Calculated properties

DFT (r2SCAN) gives C at the Σ11 (113)[1-10] symmetric tilt grain boundary in fcc Cu (one solute atom per 0.85 nm²) (remark: not checked against measurements) a solute segregation energy at the fracture surface, lowest-energy site of both surfaces, relative to an interstitial site in bulk Cu (negative means attraction to the surface) of -0.81 eV.